compound & space group & method & lowest ω$_{opt}$(Γ) (< 0 if imaginary) [cm^-1] \\
\hline
TaMo$_6$ & I4/mmm & SevenNet-0 (machine-learned potential) & 49.74 \\
YZn$_2$Ge$_2$ & Cmcm & GGA-PBEsol & 71.59 \\